Simulation summary

Formula; System; Theory; Remark; Result
Ir(acac)(CO)2 adsorbed on Ir(211) precovered with 2.2 Si per nm²; 1.82 nm² cell, acac: acetylacetonate; rev-vdW-DF2; this method missed its lab check on clean surfaces; E_ads (negative if bound) -3.38 eV
Ni(acac)2 adsorbed on Al/Ni-terminated NiAl(110) precovered with 3.0 C2H5 per nm²; 1.64 nm² cell, acac: acetylacetonate; r2SCAN+rVV10//rev-vdW-DF2; the same calculation in rev-vdW-DF2 missed its lab check on clean surfaces; "E_ads (negative if bound) -2.31 eV; change in E_ads with respect to the pristine surface (positive = less strongly bound) 0.04 eV"